Simulation summary

We ran mBEEF on Ba2FeTaO6 (space group Fm-3m) (P4/mmm order with 100% unlike pairs) (remark: not the ground state) and found that its maximum local spin moment is 4.140 μ_B.